Simulation summary

According to DFT-r2SCAN, diffusion of the Ir vacancy in bulk IrAl (remark: this method missed its lab check) has a migration barrier of 4.77 eV.

At the optB86b-vdW on r²SCAN geometries level, vacancy-assisted osmium migration in VN (P$\bar{6}$m2) (on V's site, paired with a vacancy of V) (remark: not checked against measurements; activation energies built on it missed their lab check) shows a migration barrier (along [001]) of 3.00 eV, a upper bound on the migration barrier (in all three dimensions) of 3.96 eV and a top of the highest hop in which the guest moves (above the lowest guest-vacancy pair) of 2.05 eV.

At the PBEsol on r²SCAN geometries level, vacancy-assisted cadmium migration in MoC (P$\bar{6}$m2) (on C's site, paired with a vacancy of C) (remark: not checked against measurements; an upper bound; activation energies built on it missed their lab check) shows a migration barrier (within the (001) plane) of 2.47 eV, a upper bound on the migration barrier (in all three dimensions) of 4.43 eV and a top of the highest hop in which the guest moves (above the lowest guest-vacancy pair) of 1.58 eV.

At the PBEsol on r²SCAN geometries level, vacancy-assisted hafnium migration in OsAl (Pm$\bar{3}$m) (on Al's site, paired with a vacancy of Al) (remark: not checked against measurements; activation energies built on it missed their lab check) shows a migration barrier (in all three dimensions) of 4.27 eV and a top of the highest hop in which the guest moves (above the lowest guest-vacancy pair) of 4.27 eV.

According to optB86b-vdW on r²SCAN geometries, vacancy-assisted bismuth migration in Rh (Fm$\bar{3}$m) (on Rh's site, paired with a vacancy of Rh) (remark: not checked against measurements) has a migration barrier (in all three dimensions) of 1.99 eV, a top of the highest hop in which the guest moves (above the lowest guest-vacancy pair) of 0.71 eV and a solute-vacancy binding energy (positive if they attract) of 0.68 eV.

According to optB86b-vdW on r²SCAN geometries, vacancy-assisted chromium migration in NiAl (Pm$\bar{3}$m) (on Ni's site, paired with a vacancy of Ni) (remark: not checked against measurements; an upper bound; activation energies built on it missed their lab check) has a migration barrier (in all three dimensions) of 2.57 eV and a top of the highest hop in which the guest moves (above the lowest guest-vacancy pair) of 2.26 eV.

According to RPBE on r²SCAN geometries, migration of the lithium interstitial in Nb$_4$N$_3$ (I4/mmm) (remark: not checked against measurements) has a migration barrier (within the (001) plane) of 1.63 eV, a migration barrier (in all three dimensions) of 2.07 eV and a solution energy at the highest saddle (against bulk Li) of 4.94 eV.

At the PBEsol on r²SCAN geometries level, vacancy-assisted calcium migration in Ru$_2$Al$_3$ (I4/mmm) (on Ru's site, paired with a vacancy of Ru) (remark: not checked against measurements; activation energies built on it missed their lab check) shows a migration barrier (within the (001) plane) of 3.67 eV, a upper bound on the migration barrier (in all three dimensions) of 8.91 eV and a top of the highest hop in which the guest moves (above the lowest guest-vacancy pair) of 3.67 eV.

According to PBEsol on r²SCAN geometries, vacancy-assisted calcium migration in Ti (P6$_3$/mmc) (on Ti's site, paired with a vacancy of Ti) (remark: not checked against measurements; a structure wasn't relaxed in its final electronic state) has a migration barrier (in all three dimensions) of 0.90 eV, a top of the highest hop in which the guest moves (above the lowest guest-vacancy pair) of 0.90 eV and a solute-vacancy binding energy (positive if they attract) of 0.67 eV.

According to optB86b-vdW on r²SCAN geometries, W migration by the vacancy mechanism in Ni2Al3 (P-3m1) (on Al's site, paired with a vacancy of Al) (remark: not checked against measurements; activation energies built on it missed their lab check) has a migration barrier (within the (001) plane) of 0.96 eV, a upper bound on the migration barrier (in all three dimensions) of 1.29 eV and a top of the highest hop in which the guest moves (above the lowest guest-vacancy pair) of 0.96 eV.

At the DFT-PBEsol level, diffusion of the interstitial H along the Σ5 (001) twist grain boundary in diamond-cubic Si (charge -1) (remark: not checked against measurements; no finite-size charge correction; a filled level lies in the conduction band, so the defect's own charge may not be the cell's) shows a migration barrier (along [-130]) of 1.08 eV and a migration barrier in the easiest direction minus the bulk's of 0.37 eV.

At the DFT-PBEsol level, diffusion of the pair of substitutional P and a vacancy on Al sites along the coincidence interface of Al3Sc(111) with O-terminated α-quartz SiO2(0001) (matched at 3:4 surface cells, rotated by 30°, SiO2 strained by 1.7% and 1.7%) (remark: the same calculation in r2SCAN missed its lab check; an idealized interface; a lower structure may exist) shows a migration barrier (along [10-1]) of 2.21 eV, a migration barrier (along [-12-1]) of 2.21 eV, a migration barrier in the easiest direction minus the bulk's of 1.06 eV and a migration barrier in the easiest direction minus the bulk's, plus the segregation energy of -1.54 eV.

According to optB86b-vdW on r²SCAN geometries, V migration by the vacancy mechanism in ZrB2 (P6/mmm) (on Zr's site, paired with a vacancy of Zr) (remark: not checked against measurements; activation energies built on it missed their lab check) has a migration barrier (within the (001) plane) of 5.59 eV, a upper bound on the migration barrier (in all three dimensions) of 8.22 eV and a top of the highest hop in which the guest moves (above the lowest guest-vacancy pair) of 5.14 eV.

At the PBEsol on r²SCAN geometries level, vacancy-assisted hafnium migration in RuSi (Pm$\bar{3}$m) (on Si's site, paired with a vacancy of Si) (remark: not checked against measurements; activation energies built on it missed their lab check) shows a migration barrier (in all three dimensions) of 3.86 eV and a top of the highest hop in which the guest moves (above the lowest guest-vacancy pair) of 3.86 eV.

At the DFT-PBEsol level, migration of the magnesium interstitial in sphalerite (ZnS) (path: the lowest for long-range travel, charge +2) (remark: not checked against measurements) shows a migration barrier of 0.84 eV.

At the RPBE on r²SCAN geometries level, migration of the tin interstitial in TiC (Fm$\bar{3}$m) (remark: not checked against measurements) shows a migration barrier (in all three dimensions) of 4.67 eV, a solution energy at the highest saddle (against bulk Sn) of 13.70 eV, an energy of the true interstitial above the lowest form, where it takes a host atom's site of 3.32 eV and a migration barrier as a true interstitial, never resting on a host atom's site of 1.35 eV.

At the PBEsol on r²SCAN geometries level, Cu migration by the vacancy mechanism in NbSi2 (P6222) (on Nb's site, paired with a vacancy of Nb) (remark: not checked against measurements; an upper bound; activation energies built on it missed their lab check) shows a migration barrier (in all three dimensions) of 4.51 eV and a top of the highest hop in which the guest moves (above the lowest guest-vacancy pair) of 4.32 eV.

At the PBEsol on r²SCAN geometries level, vacancy-assisted yttrium migration in MoP (P$\bar{6}$m2) (on Mo's site, paired with a vacancy of Mo) (remark: not checked against measurements; a structure wasn't relaxed in its final electronic state; activation energies built on it missed their lab check) shows a migration barrier (within the (001) plane) of 4.13 eV, a upper bound on the migration barrier (in all three dimensions) of 5.70 eV and a top of the highest hop in which the guest moves (above the lowest guest-vacancy pair) of 2.06 eV.

At the DFT-HSE06 level, migration of the Hf$_{Ga}$–V$_{Ga}$ pair in cubic GaAs (path: the lowest for long-range travel, charge -2) shows a migration barrier of 1.95 eV.

According to DFT-r2SCAN, migration of the beryllium interstitial in MoN (Pnma) (axes b < c < a) (remark: not checked against measurements; the perfect host can distort, which makes this less sure) has a migration barrier (within the (100) plane) of 3.38 eV, a upper bound on the migration barrier (in all three dimensions) of 3.47 eV and a solution energy at the highest saddle (against bulk Be) of 5.39 eV.

At the optB86b-vdW on r²SCAN geometries level, Cr migration by the interstitial mechanism in Ta4N3 (I4/mmm) (vacancy-ordered rock-salt structure) (remark: not checked against measurements; a lower path may be missing) shows a migration barrier (in all three dimensions) of 2.46 eV and a solution energy at the highest saddle (against bulk Cr) of 8.16 eV.

According to RPBE, diffusion of the pair of substitutional Ge and a vacancy on Ru sites in bulk CsCl-type RuAl (remark: not checked against measurements) has a migration barrier of 2.27 eV.

At the optB86b-vdW on r²SCAN geometries level, Ni migration by the vacancy mechanism in NbN (P-6m2) (on N's site, paired with a vacancy of N) (remark: not checked against measurements; activation energies built on it missed their lab check) shows a migration barrier (within the (001) plane) of 2.49 eV, a upper bound on the migration barrier (in all three dimensions) of 5.54 eV and a top of the highest hop in which the guest moves (above the lowest guest-vacancy pair) of 0.46 eV.

According to optB86b-vdW on r²SCAN geometries, migration of the germanium interstitial in WC (P$\bar{6}$m2) (remark: not checked against measurements) has a migration barrier (within the (001) plane) of 1.54 eV, a upper bound on the migration barrier (in all three dimensions) of 5.00 eV, a solution energy at the highest saddle (against bulk Ge) of 10.34 eV, an energy of the true interstitial above the lowest form, where it takes a host atom's site of 0.34 eV and a migration barrier as a true interstitial, never resting on a host atom's site of 4.56 eV.